First-principles data

BrI in Cmcm | optPBE-vdW (remark: doubtful: it relaxed to a cell whose proportions differ from the given one's by over 8%) | calculated bandgap: 1.10 eV
YCuNiGe2 in I-4m2 | HSE06 | calculated bandgap: 0.00 eV
ordered Ga0.5Al0.5N in P3m1, P3m1 ordered phase, 38% dissimilar pairs | PBEsol | enthalpy of formation: -1.07 eV per atom
lead hafnium oxide in R3c | PBEsol | median of the optical transition energies: 6.282 eV
SnSi4C3Ge2 in Imm2 | r²SCAN+rVV10 | atomic volume: 16.0 A^3/atom
potassium ytterbium selenide in P63/mmc | PET-OMat-S (machine-learned potential) | enthalpy of formation: -1.74 eV per atom
LaAuTe2 in R-3m | PBEsol | atomic volume: 29.2 A^3/atom
Ta3Al in P4/mmm | WC (remark: doubtful) | mean magnitude of the group velocity on the Fermi surface: 3.481 10⁵ m/s
Na5H4F in R-3m, (0001) biaxial strain, ε = +1% | DD-r²SCANH | calculated bandgap: 6.47 eV
Cu2GaFeO4 in P-6m2, applied [1-100]–[0001] shear of +1.5% | HSE06 | magnetic moment per atom: 0.62 μB per atom
In7Pb5 in Pmm2, (001) biaxial strain, ε = +0.75% | r2SCAN | density of states within about 0.4 eV of the Fermi energy: 0.452 states/eV per atom | mean in-plane stress (negative in compression): 0.366 GPa
Ti2MoS2Se4 in P3m1, in the Nb2MoS2Se4 lattice | r²SCAN+rVV10 (remark: doubtful: the gap is so narrow that the bands may be crossed or inverted) | calculated bandgap: 0.02 eV
C6H6N2O5 in P21/c, at 4 GPa | HSE06+D3 | calculated bandgap: 4.16 eV
MoIrSi in Pnma | PBEsol | density of states within about 0.4 eV of the Fermi energy: 0.709 states/eV per atom | VRH shear modulus G: 114.8 GPa | VRH Young's modulus: 303.4 GPa | Hill-averaged Poisson ratio: 0.322 | longitudinal sound velocity v_l (polycrystalline): 5.897 km/s | v_t (polycrystal): 3.025 km/s
Rb2K2AgAuAs2 in Pm, on the lattice of Rb2K2AgAuP2 | revM11 | calculated bandgap: 5.70 eV
Li2SrGeSe4 in I-42m, at 0.5 GPa | r2SCAN | m_e*: 0.39 m0